{"formula": "Sc2NiCu6", "sg": "C2/m", "case": "(001) surface, 11.2 Å film", "xc": "HSE06", "calculated band-gap energy [eV]": 0.00}
{"formula": "tetragonal AgBa2O6Sb(100)", "sg": "I4/m, #87", "case": "8.4 Å thick layer", "xc": "PBEsol", "electron affinity (EA) [eV]": 5.45}
{"formula": "L12 Cu3Pd(311)", "case": "4.4 Å thick layer", "xc": "HSE06", "remark": "doubtful", "vacuum work function [eV]": 4.58}
{"formula": "monoclinic CuLaSTe", "sg": "P21/c, #14", "xc": "r2SCAN+SOC", "calculated band-gap energy [eV]": 0.53}
{"formula": "trigonal Al3AsGa3Sb5", "sg": "P3m1, #156", "xc": "r2SCAN", "unit-cell parameter a [Å]": 4.298, "cell length c [Å]": 21.06}
{"formula": "orthorhombic Cu2GeS2Te", "sg": "Imm2, #44", "xc": "r2SCAN", "unit-cell parameter a [Å]": 3.937, "lattice parameter b [Å]": 11.47, "cell length c [Å]": 5.545, "theoretical density [g/cc]": 5.193, "mean nearest-neighbour distance [Å]": 2.323, "shortest interatomic contact [Å]": 2.246}
{"formula": "tetragonal intermetallic TiCo2Al3", "sg": "P4/mmm, #123", "case": "lead dopant on an aluminum site (Pb(Al)) (8-fold site), on 1 of 12 sublattice sites", "xc": "r2SCAN", "unit-cell parameter a [Å]": 2.841, "cell length c [Å]": 9.882, "mean dopant–neighbour distance over the 8 closest atoms [Å]": 2.562, "per-atom volume change ΔV/V0 [%]": 3.743}
{"formula": "orthorhombic lanthanum selenide (LaSe2)", "sg": "Immm, #71", "case": "(100) face, 6.4 Å thick layer", "xc": "PET-MAD-S 1.6 (machine-learned potential)", "E_surf [J/m^2]": 0.83}
{"formula": "LuO3V perovskite(001)", "case": "7.7 Å thick layer", "xc": "r2SCAN", "E_surf [J/m^2]": 1.75}
{"formula": "orthorhombic S3SeSnV", "sg": "Ima2, #46", "xc": "PBEsol+DMFT", "largest paramagnetic-state d-shell local moment at long times [μB]": 1.015, "largest instantaneous d-shell moment m_inst [μB]": 1.962}
{"formula": "rhombohedral lanthanum palladium boride (La2Pd6B)", "sg": "R-3m, #166", "case": "carbon dopant on a boron site (C(B)), on 1 of 4 sublattice sites", "xc": "PET-OMat-S (machine-learned potential)", "ΔE_sub [eV]": 2.10}
{"formula": "rhombohedral FeO6Rb2Se2", "sg": "R-3m, #166", "case": "indium dopant on an iron site (In(Fe)), on 1 of 4 sublattice sites", "xc": "PBEsol", "total magnetization of the cell [μB]": 11, "max. atomic spin moment ms [μB]": 3.307}
{"formula": "tetragonal Cd2SeTe2Zn", "sg": "I-4m2, #119", "case": "neutral antisite tellurium on the selenium sublattice (Te(Se)), pure-element reservoirs, 30-atom supercell", "xc": "PBEsol", "formation enthalpy [eV]": 0.39}
{"formula": "monoclinic strontium vanadium oxide (SrV2O6)", "sg": "C2/m, #12", "xc": "PBEsol", "bulk modulus B [GPa]": 69}
{"formula": "Cr2GaC MAX phase", "sg": "P63/mmc", "case": "Cu substituting for Ga, 1 in 8", "xc": "r2SCAN", "density of states within about 0.4 eV of the Fermi energy [states/eV per atom]": 0.765}
{"formula": "tetragonal intermetallic NiRh3Ag2Cu6", "sg": "I4mm, #107", "xc": "PBEsol", "magnetic moment per atom [μ_B/atom]": 0.11}
{"formula": "tetragonal ClNU", "sg": "P4/nmm, #129", "xc": "r2SCAN", "remark": "doubtful", "density of states within about 0.4 eV of the Fermi energy [states/eV per atom]": 0.653, "near-EF spin polarization [%]": 99.91}
{"formula": "rhombohedral intermetallic CoCu2Al4", "sg": "R-3m, #166", "case": "neutral antisite cobalt on the copper sublattice (Co(Cu)), 28-atom supercell", "xc": "AM05", "density of states within about 0.4 eV of the Fermi energy [states/eV per atom]": 0.516, "near-EF spin polarization [%]": -13.01, "total magnetization of the cell [μB]": 2.567, "max. atomic spin moment ms [μB]": 0.655}
{"formula": "orthorhombic thallium tantalum selenide (TlTaSe3)", "sg": "Pnma, #62", "case": "(010) face, 7.2 Å thick layer", "xc": "PBEsol", "IP [eV]": 5.59}
{"formula": "monoclinic indium aluminum telluride (InAlTe3)", "sg": "P21/c, #14", "case": "(010) face, 8.1 Å thick layer", "xc": "PBEsol", "electron affinity (EA) [eV]": 4.20}
{"formula": "Pd2Se3", "sg": "Cmcm", "case": "sheet, 1 layer", "xc": "HSE06+D3", "calculated band-gap energy [eV]": 1.41}
{"formula": "intermetallic TaAu", "case": "(101) surface slab, t_film ≈ 12 Å, surface ∥ parent {111}_cubic, outermost Ta → Nb", "xc": "HSE06", "density of states within about 0.2 eV of the Fermi energy [states/eV per atom]": 0.554}
{"formula": "tetragonal intermetallic TiRu4Al3", "sg": "I4/mmm, #139", "case": "platinum dopant on a ruthenium site (Pt(Ru)), on 1 of 16 sublattice sites", "xc": "SevenNet-l3i5 (machine-learned potential)", "ΔE_sub [eV]": -1.01}
{"formula": "orthorhombic CdS3Te2Zn4(010)", "sg": "Imm2, #44", "case": "8.1 Å thick layer", "xc": "HSE06", "mean nearest-neighbour distance [Å]": 2.402, "extent of the slab's atomic coordinates along the surface normal [Å]": 7.373, "shortest interatomic contact [Å]": 2.287}
{"formula": "monoclinic Al2PSb", "sg": "Cm, #8", "case": "arsenic dopant on an antimony site (As(Sb)) (site 1 of 3), x_As = 16.7%", "xc": "GW (G₀W₀@r2SCAN)", "calculated largest energy gap near the Fermi level [eV]": 1.569, "calculated E_gap (HOMO-LUMO) [eV]": 1.569}
{"formula": "tetragonal intermetallic Sc5SnBi4", "sg": "I4/m, #87", "case": "lead dopant on a bismuth site (Pb(Bi)), on 1 of 12 sublattice sites", "xc": "r2SCAN", "ΔE_sub [eV]": 1.07}
{"formula": "monoclinic cadmium zinc telluride (Cd4ZnTe5)", "sg": "Cm, #8", "xc": "bond-order (force field)", "remark": "without LO-TO splitting", "highest phonon wavenumber at q = 0 (without LO–TO splitting) [cm^-1]": 229}
{"formula": "LaTaSi3", "sg": "P63/mmc", "case": "(11-20) surface, 9.3 Å film", "xc": "HSEsol+SOC", "density of states within about 0.2 eV of the Fermi energy [states/eV per atom]": 0.491}
{"formula": "FeCoPt2", "sg": "Cm", "case": "(010) surface, 5.4 Å film", "xc": "r2SCAN", "remark": "doubtful: it includes the strain energy of another functional's geometry", "E_surf [J/m^2]": 2.07}
{"formula": "hexagonal intermetallic Sc3Rh2In4", "sg": "P-6, #174", "case": "cadmium dopant on an indium site (Cd(In)) (12-fold site), on 1 of 12 sublattice sites", "xc": "HSE06", "density of states within about 0.4 eV of the Fermi energy [states/eV per atom]": 0.379}
{"formula": "monoclinic BrCl3W", "sg": "C2/m, #12", "case": "selenium dopant on a bromine site (Se(Br)), on 1 of 6 sublattice sites", "xc": "LDA", "remark": "doubtful: it includes the strain energy of another functional's geometry", "ΔE_sub [eV]": 1.31}
{"formula": "monoclinic GeLa6S2Te3", "sg": "C2/m, #12", "xc": "SevenNet-l3i5 (machine-learned potential)", "G_VRH [GPa]": 23.08, "isotropic Young's modulus in the Voigt–Reuss–Hill (VRH) scheme [GPa]": 60.46, "Voigt-Reuss-Hill Poisson ratio ν_VRH": 0.310, "speed of sound (longitudinal, polycrystalline) [km s⁻¹]": 3.713, "shear sound speed (polycrystalline) [km s⁻¹]": 1.950, "Debye temperature (elastic) [K]": 207.0}